Simulation summary

Compound; Space group; Case; Functional; Remark; Harmonic mean of the directional hole effective masses [m₀]
C₄MnNS₅; C2/c; at 1 GPa; r²SCAN+rVV10; -; 1.880
In₄Al₃As₄P₃; R3m; at 6 GPa; PBEsol; -; 0.194
Sb₂SeO₆; Ccce; -; PBEsol; doubtful; 1.480
Cd₃MgZn₂Se₅Te; Cm; -; PBEsol; -; 0.216
Fr₂KAlCl₆; Fm-3m; -; AK13; doubtful; 5.461
3R-ScCuO₂; -; +4.5% biaxial strain in the (0001) plane; PBEsol+U; doubtful; 1.903
Cd4ZnSTe4; Cm; -; r2SCAN; -; 0.230
C₆H₄Br₂O₂Te; Pc; -; r²SCAN+rVV10; -; 1.867